a mean-field microkinetic model on optB88-vdW//rev-vdW-DF2 (worse than guessing on published processes) run on thermal ALD of Ir on Ir(111) from Ir(CH2CHCH2)3, then O2, then H2, doses: 10 Pa for 2 s then 100 Pa for 10 s then 100 Pa for 10 s, with 5 s purges (remark: this model missed its lab check; the precursor already loosens a ligand as it lands; the model has no sink for the precursor's carbon, so any that stays limits growth; self-limited growth) finished: net Ir loading per cycle at T = 200 °C = 1.4 atoms/nm², net Ir loading per cycle at T = 300 °C = 1.4 atoms/nm²